{"formula": "ZrS₂ (zirconium disulphide)", "sg": "P-3m1", "case": "(0001) slab, 1T, slab thickness 17.6 Å, relaxed in 1×1, interplanar spacing at the cut 2.97 Å, S outermost on both surfaces", "xc": "r²SCAN+rVV10", "remark": "may be a surface state", "energy to raise an electron from the highest filled state to the vacuum level [eV]": 6.78}
{"formula": "LiTaO₃ (lithium metatantalate)", "sg": "R3c", "case": "(01-12) slab, isostructural with LiNbO₃, relaxed (1×1) slab 18.7 Å thick, cleaved at a 1.03 Å layer spacing, the two surfaces terminated by Li and O respectively", "xc": "r2SCAN", "remark": "may depend on the slab's thickness; may be a surface state", "IP (Li termination) [eV]": 6.00, "IP (O termination) [eV]": 5.11}
{"formula": "ZrO₂ (zirconium(IV) oxide)", "sg": "P4₂/nmc", "case": "(0 0 1) slab, tetragonal structure, 15.7 Å slab, cut between atomic planes 0.56 Å apart, with O outermost on both sides, reconstructed in a cell of 3.60 × 7.20 Å", "xc": "r2SCAN", "remark": "may be a surface state", "energy to raise an electron from the highest filled state to the vacuum level [eV]": 7.60}
{"formula": "CaO (burnt lime)", "sg": "Fm-3m", "case": "(1 0 0) slab, relaxed 1×1 slab, Ca–O-terminated on both sides, thickness 16.8 Å, interlayer spacing 2.40 Å at the cleavage plane", "xc": "r2SCAN", "remark": "may be a surface state", "energy to raise an electron from the highest filled state to the vacuum level [eV]": 4.24}